Simulation summary

DFT (r2SCAN) gives tantalum substituting for titanium (site 1 of 3) in Co3 Ti5 (P4/mmm) (1-in-20 replacement) a mean density of states in a window of roughly ±0.4 eV centred on EF of 0.781 states/eV per atom, a spin polarization around the Fermi energy of 21.95 %, a total spin magnetic moment of the cell of 8.507 μB and a largest on-site spin moment of 1.350 μB.